Computed values

oxidative addition of the H3Si–OH bond to AlF; MP2 (Psi4, basis: jun-cc-pV(Q+d)Z); insertion barrier 47.32 kJ/mol
oxidative addition of the H3Si–SiH3 bond to AlBr; CCSD(T) at the basis limit; insertion barrier 129.09 kJ/mol; reaction energy -67.97 kJ/mol; singlet-triplet gap of the attacker 277.34 kJ/mol
oxidative addition of the H3CH2Si–OH bond to GaF; CCSD(T) at the basis limit; insertion barrier 145.44 kJ/mol; reaction energy 35.39 kJ/mol
oxidative addition of the H3Si–OH bond to SiF(OH); CCSD(T) (PySCF, basis: cc-pV(T+d)Z, threshold: 3e-05); insertion barrier 38.59 kJ/mol